DFT results

Task: estimate the r2SCAN ΔSCF result for an O atom (neighbours Ga at 1.96 Å (which has 5 O), In at 2.16 Å (5 O), In at 2.19 Å (6 O), In at 2.21 Å (4 O); 2.52 Å from the defect) at an O vacancy holding one H (charge +1; as H on metal; the missing O was bonded to 3 Ga; nearest metals Ga at 1.6 Å, Ga at 2.1 Å, Ga at 2.7 Å, Ga at 2.8 Å and In at 3.3 Å) in a-InGaZnO$_4$ model prepared by cooling at 3 K/ps (remark: not checked against measurements; a learned potential made the glass; includes a lasting rearrangement of the glass; without the cell's charged background, about 0.2 eV higher per unit of positive charge).
Answer: ΔE$_B$(O 1s) with respect to the pristine-film O average -0.02 eV

Q: What does rev-vdW-DF2 give for the band of the bend of OH bonded to Si (mixed with the Si-O stretch of OH bonded to Si; umbrella of SiH3 bonded to O; the 2nd highest in wavenumber of 3 such; one mode per cell) at the reacting site after the step O-H* + SiH3(NiPr2) → O-SiH3* + HNiPr2 on amorphous SiO$_2$ with a surface OH density of 4.1 nm⁻² (supercell cross-section 1.5 nm²) (remark: not checked against measurements; one small patch, and a learned potential made the glass; the product may have lower forms)?
A: The IR intensity per cell from the dynamic dipole normal to the surface is 140 km/mol.

Task: estimate the DFT (PBEsol) result for Al8Mo3 in C2/m (r2SCAN structure, axes b < a < c) (remark: its Fermi surface is small, so slight doping could change this greatly; it has a gap, or nearly one, in some functional, so may be no metal).
Answer: average carrier speed at the Fermi level 2.25 ×10⁵ m/s

Q: What does optB88-vdW on rev-vdW-DF2 geometries give for an ordered monolayer of the thiol C7H8S (R-SH → RS* + H*, R = benzyl, H* on a surface anion) on bare monoclinic HfO2(-111) (2.29 molecules per nm², 1 per cell) (remark: not checked against measurements)?
A: The reaction energy per molecule relative to the uncoated surface and gas-phase molecules (negative = favorable) is -2.16 eV.

Q: What does r2SCAN+rVV10 give for 5-atom W nanocluster on adsorbate-free beta-Si$_3$N$_4$(0001) (remark: the surface is metastable, as it has a lower form; this method missed its lab check; reactions weren't searched for, so a lower one may exist)?
A: The energy difference E(surface bonds broken) − E(lowest intact form) is 0.00 eV.

Q: What does HSE06 on r2SCAN geometries give for Ti_Si at the Si core of the basal-plane 30° Shockley partial dislocation in SiC in P6$_3$mc (4H polytype, Burgers vector 1/3⟨1-100⟩, line along ⟨11-20⟩, glide plane (0001), core structure: glide set, with its core atoms paired along the line, one defect per 12.3 Å of line) (remark: the same calculation in r2SCAN missed its lab check in Si)?
A: The binding energy to the dislocation (positive = attractive) at a Fermi level 0.72 eV above the VBM is 0.76 eV and the binding energy to the dislocation (positive = attractive) at a Fermi level 2.96 eV above the VBM is 1.03 eV.

Q: What does HISS give for In on Si's site next to a vacancy of Si in diamond cubic Si in Fd-3m (net spin 0 μB at charge +1 and 1 μB at charge 0) (remark: it has rearranged away from the named sites; such values missed their lab check)?
A: The free-to-bound emission linewidth at 0 K (electron capture in charge state +1) is 0.07 eV and the PL band width W(0 K) for hole capture by the 0 state is 0.08 eV.

Q: What does r2SCAN+rVV10 give for 2-atom Bi cluster on the Ru(0001) surface (most stable of the structures adsorbed flat)?
A: The shortest Bi-Bi bond length in the cluster is 3.43 Å, the minimum distance to surface Ru atoms is 2.72 Å, the Q$_{Bader}$ of the cluster is 0.44 e, the net spin magnetization of the cluster by Hirshfeld partitioning is 0.0 μB and the adhesion energy of the cluster to the support, without cluster relaxation energy (positive = attractive) is 7.51 eV.